| Crystal | Space group | Theory | Remark | Alloy formation enthalpy from the R-3m parent compounds Cs<sub>4</sub>HfZrI<sub>12</sub> and Cs<sub>4</sub>HfZrBr<sub>12</sub> [meV atom⁻¹] |
|---|---|---|---|---|
| monoclinic Cs<sub>4</sub>HfZrI<sub>8</sub>Br<sub>4</sub> | #12 | r2SCAN | doubtful: it includes the strain energy of another functional's geometry | 4.198 |